First-principles data

Task: estimate the DD-RSH-CAM result for the Ta<sub>Zn</sub> defect in ordered Mg<sub>0.25</sub>Zn<sub>0.75</sub>Se (space group P-43m, No. 215) (alloy with ordered site occupancies) (remark: spin-orbit coupling matters here, and is left out; less sure for a partly filled d or f shell).
Answer: trap level E<sub>t</sub> − E<sub>v</sub> (+3/+2) 0.71 eV, trap depth E<sub>c</sub> − E<sub>t</sub> (+3/+2) 2.66 eV, trap level E<sub>t</sub> − E<sub>v</sub> (+2/+1) 1.31 eV, trap depth E<sub>c</sub> − E<sub>t</sub> (+2/+1) 2.06 eV, trap level E<sub>t</sub> − E<sub>v</sub> (+1/0) 2.98 eV and trap depth E<sub>c</sub> − E<sub>t</sub> (+1/0) 0.39 eV

Task: estimate the DFT-PBEsol result for the band of the symmetric C-H stretch of CH3 bonded to O (2 modes per cell) at the reacting site after the step N-H* + Si(nPr)(OMe)3 → N-Si(nPr)(OMe)2* + MeOH on β-Si<sub>3</sub>N<sub>4</sub>(0001) with NH<sub>2</sub> and NH coverages of 6.0 and 6.0 nm⁻² (simulation cell of 1.5 nm²) (remark: not checked against measurements; the product may have lower forms).
Answer: integrated IR absorption intensity per cell, polarised along the surface normal 33 km/mol

Task: estimate the harmonic transition-state theory on optB88-vdW//rev-vdW-DF2 result for the reaction CHOH* → COH* + H* on Al/Cu-terminated θ-CuAl2(101) (remark: the same calculation in rev-vdW-DF2 missed its lab check on barriers).
Answer: log₁₀ of the forward rate constant k<sub>f</sub> (s⁻¹) at 200 °C 1.7, log₁₀ of the forward rate constant k<sub>f</sub> (s⁻¹) at 300 °C 3.8, log₁₀ of the forward rate constant k<sub>f</sub> (s⁻¹) at 400 °C 5.3 and log10 of the reverse rate constant in s⁻¹ at 300 °C, per site at unit coverages 6.5

Q: What does RPBE//rev-vdW-DF2 give for the reaction NH* → H* + N* on Al-terminated NiAl(100)?
A: The energy barrier for the surface reaction from the adsorbed initial state is 1.73 eV.

Task: estimate the HSE06-D3(BJ)//r2SCAN+rVV10 result for the etch step (*C)2(*CH)CH + Cl(g) → (*C)2(*CH)C• + HCl(g) (Cl• taking H) on diamond(100)-(2×1) with H on both atoms of every dimer, one each (cell area 1.01 nm²) (remark: this method missed its lab check on barriers; no saddle was found; semilocal DFT tends to lower or remove radicals' barriers; the gas has taken charge in one state, which semilocal DFT tends to put too low).
Answer: activation energy from the adsorbed state 0.74 eV

Q: What does DFT-r2SCAN give for bcc W Σ3 (112)[1-10] symmetric tilt grain boundary containing Cl solute (substituted for the most compressed W atom, one solute atom per 0.74 nm² of grain boundary) (remark: this method missed its lab check)?
A: The energy change on moving the solute from a substitutional site in bulk W to the segregation site is -0.32 eV.

Task: estimate the HSE06 on r2SCAN geometries result for an Ni atom dissolved interstitially in amorphous As<sub>2</sub>Se<sub>3</sub> (averaged over cells with only the lowest-energy site of each counted) (remark: not checked against measurements; a learned potential made the glass; the guest binds to a flaw of the glass in some cells; this method may prefer other sites; charge or spin leaves the guest in some cells; an electronic state is unsure).
Answer: trap level E<sub>t</sub> − E<sub>v</sub> (+3/+2) 0.18 eV

Task: estimate the rev-vdW-DF2 result for H adatom on Mo(321) already carrying 6.3 I atoms/nm² (A = 1.11 nm²).
Answer: adsorbate net charge from Bader charge analysis -0.41 e, ΔWF on adsorption 0.05 eV and highest adsorbate normal-mode frequency (harmonic approximation) 1373 cm^-1

Task: estimate the optB88-vdW on rev-vdW-DF2 geometries result for an ordered monolayer of the sulfonic acid C10H5F17O3S (R-SO3H → RSO3* + ½ H2, R = 1H,1H,2H,2H-perfluorodecyl) on Al(111) (clean surface) (packing density 2.9 molecules/nm², 1 per supercell) (remark: this kind of calculation missed its lab check; such changes were mostly too negative; noisy by about 0.05 eV; a thicker slab binds a little more weakly).
Answer: work function shift ΔΦ on coating 0.11 eV

Task: estimate the DFT-r2SCAN result for an O atom (bonded to 3 Ga; 3.76 Å from the defect) at interstitial H (charge -1; as a hydroxyl; nearest metals In at 2.7 Å, In at 2.9 Å, Ga at 3.1 Å, Ga at 3.2 Å and In at 3.2 Å) in In-Ga-Zn oxide (amorphous, 1:2:1 metal atomic ratio) (remark: not checked against measurements; a learned potential made the glass; metals trap two of the electrons, and in HSE06 such forms are almost never as stable as charge +1; includes a lasting rearrangement of the glass; without the cell's charged background, about 0.2 eV higher per unit of positive charge; with the core hole its sign may differ).
Answer: initial-state chemical shift of the O 1s binding energy from its mean in the defect-free film 0.38 eV and O 1s BE shift (initial state only, same atom, defective minus pristine) 0.02 eV

Task: estimate the DFT-r2SCAN result for Si on N's site with added H near the interface of Si3N4 on the polar faces of GaN (3.9 Å into the GaN from interface 1, the Ga face, (0001), of GaN against Si3N4) (remark: one site in one model; shallow levels aren't counted; includes a wider rearrangement of the stack; its depth differs with its charge).
Answer: equilibrium charge state with E<sub>F</sub> = E<sub>VBM</sub> of GaN 4 e and stable charge state for the Fermi level at the GaN conduction band minimum 0.00 e

Task: estimate the r2SCAN+rVV10 result for a C atom (in CHO; bonded to H and O, and to O of the surface) of reacted CO (turned into CHO2 (with OH from the slab, on Ge)) on Ge(100)-(2×1), with one OH and one H on each dimer, and every OH on the same side of the row (coverage 0.78 per nm²) (remark: other products may be lower).
Answer: bond length d(C-H) 1.10 Å, bond length d(C-O) 1.31 Å, adsorbate–surface C–O bond length 1.22 Å and height z (z = 0 at the top heavy atom of the adsorbate-free surface) 0.9 Å

Task: estimate the r2SCAN+rVV10//rev-vdW-DF2 result for solid Na(C10H20O5)(hfac) (C10H20O5 has SMILES C1COCCOCCOCCOCCO1) (P-1 molecular crystal, primitive cell of 2 formula units, disorder represented by an ordered model) (remark: the same calculation in rev-vdW-DF2 missed its lab check on differences between like compounds).
Answer: E<sub>sub</sub> (no ZPE or thermal corrections) 168.5 kJ/mol and molar sublimation enthalpy Δ_subH_m(298 K) 162.0 kJ/mol

Q: What does DFT-r2SCAN give for an O atom (bonded to 1 Ga and 2 Zn; 3.11 Å from the defect) at an O vacancy (charge +2; the missing O was bonded to 3 Ga; nearest metals Ga at 1.9 Å, Ga at 2.1 Å, Ga at 2.4 Å, Ga at 3.3 Å and Ga at 3.3 Å) in In-Ga-Zn oxide (amorphous, 1:3:2 metal atomic ratio) (remark: such values missed their lab check; a learned potential made the glass; includes a lasting rearrangement of the glass)?
A: The ¹⁷O quadrupolar coupling constant C_Q is 4.36 MHz and the electric field gradient asymmetry parameter is 0.42.

Q: What does r2SCAN ΔSCF on r2SCAN+rVV10 geometries give for an O atom (in HO2; bonded to O, and to S of the surface) of reacted O3 (split into HO2 (with H from the slab, on S) and HOS (with SH from the slab, on Zn)) on zinc-blende ZnS(110) with as many H<sub>2</sub>S as top-layer Zn, one in three dissociated to SH and H (adsorbed at a surface density of 0.82 × 10¹⁴ per cm²) (remark: not checked against measurements; the surface is metastable, as it has a lower form; other products may be lower)?
A: The initial-state component of the O 1s binding-energy shift with respect to O bonded to one other O in the free O<sub>3</sub> molecule is 0.20 eV.

Task: estimate the r2SCAN + harmonic transition-state theory result for an O-vacancy defect near the SiO<sub>2</sub>/Si(001) interface, structure 3 (0.9 Å into the Si from interface 1, total charge 0, reaction: among the atoms of Si-Si + NH3, a step that breaks N-H and forms Si-H) (remark: one path at one site in one model; a more direct path may be much lower; only H's modes are counted; no tunnelling; not checked against measurements).
Answer: forward-rate isotope ratio, H over D, at T = 125 °C 5.4, forward-rate isotope ratio, H over D, at T = 400 °C 2.8, hydrogen/deuterium rate ratio of the back reaction at 125 °C 2.0 and hydrogen/deuterium rate ratio of the back reaction at 400 °C 1.7

Task: estimate the LAK on r2SCAN geometries result for an O atom (bonded to 2 In and 2 Zn; to 2 In and 1 Zn without the defect; 3.96 Å from the defect) at an O vacancy holding two H (charge +2; as one H on metal and a hydroxyl; the missing O was bonded to 2 In and 2 Zn; nearest metals Zn at 1.9 Å, In at 2.2 Å, In at 2.5 Å, Zn at 2.6 Å and Ga at 3.3 Å) in In-Ga-Zn oxide (amorphous, 1:1:2 metal atomic ratio) (remark: such values missed their lab check; a learned potential made the glass).
Answer: ¹⁷O quadrupolar coupling constant C_Q 1.86 MHz

Task: estimate the rev-vdW-DF2 result for the band of the Si-O stretch of O bonded to Hf and Si (one mode per cell) at the reacting site after the step O-H* + HfCp2Me2 → O-Hf(C5H5)2Me* + CH4 on hydroxylated (101) face of α-cristobalite SiO<sub>2</sub> with 4.9 OH nm⁻² present as single silanols (simulation cell of 1.6 nm²) (remark: such values missed their lab check in r2SCAN+rVV10; the product may have lower forms).
Answer: harmonic normal-mode frequency 1013 cm^-1

Q: What does r2SCAN+rVV10 give for the reaction O-H* + AlMe3 → O-AlMe2* + CH4 (first ligand exchange) on OH-saturated 4H-SiC(0001) surface, one OH per top Si (simulation cell of area 0.98 nm²) (remark: on the hexagonally stacked one of this polytype's two terraces; charges from the smooth valence density)?
A: The Bader charge on the reacting H atom in the transition state is 0.43 e, the Bader charge on the reacting Al atom in the transition state is 2.34 e and the Bader charge on the reacting C atom in the transition state is -0.56 e.

Task: estimate the DFT-r2SCAN result for an extra Sn atom in amorphous WN (relaxed from the largest voids, mean over sites) (remark: not checked against measurements; a learned potential made the glass; an estimate, as the glass settled further at some sites; the glass settled further at some sites).
Answer: solution energy relative to bulk Sn 2.13 eV

Task: estimate the DFT-r2SCAN result for an O atom (bonded to 4 In; 2.63 Å from the defect) at interstitial H (charge +1; as a hydroxyl; nearest metals In at 2.8 Å, In at 2.9 Å, In at 2.9 Å, In at 3.0 Å and In at 3.0 Å) in In-Ga-Zn oxide (amorphous, 10:1:1 metal atomic ratio) (remark: such values missed their lab check; a learned potential made the glass; includes a lasting rearrangement of the glass).
Answer: ¹⁷O quadrupolar coupling constant C_Q 1.29 MHz and electric field gradient asymmetry parameter 0.71

Q: What does optB88-vdW//rev-vdW-DF2 give for the reaction Al(acac)(CH3)2* → Al(CH3)2* + acac* on Al/Cu-terminated η2-CuAl(001) (axes b < c < a) (acac: acetylacetonate) (remark: the same calculation in rev-vdW-DF2 missed its lab check; only an estimate, as no saddle converged)?
A: The energy barrier for the surface reaction from the adsorbed initial state is 1.46 eV and the transition-state energy referenced to the vapour-phase reactant is -0.97 eV.

Task: estimate the transition-state theory on r2SCAN+rVV10 with PBEsol's prefactor result for the Ag monomer at an A step (square microfacet) on Rh(111) (remark: this method missed its lab check on barriers; the slab's magnetism may be an artefact).
Answer: hopping rate per path for step descent at 25 °C 230000 s⁻¹, hopping rate per path for step descent at 100 °C 5.3e+06 s⁻¹, hopping rate per path for step descent at 250 °C 1.9e+08 s⁻¹ and hopping rate per path for step descent at 400 °C 1.4e+09 s⁻¹

Q: What does r2SCAN ΔSCF give for an O atom (neighbours Zn at 1.94 Å (which has 4 O), Zn at 2.02 Å (4 O), In at 2.11 Å (5 O), In at 2.31 Å (5 O); 2.4 Å from the defect) at an O vacancy (charge +2; the missing O was bonded to 2 In and 2 Zn; nearest metals Zn at 2.3 Å, Zn at 2.4 Å, In at 2.4 Å, In at 2.7 Å and Zn at 2.9 Å) in indium zinc oxide (amorphous, 1 In per 5 Zn) (remark: not checked against measurements; a learned potential made the glass; without the cell's charged background, about 0.2 eV higher per unit of positive charge)?
A: The E<sub>B</sub>(O 1s) − ⟨E<sub>B</sub>(O 1s, defect-free film)⟩ is 0.47 eV.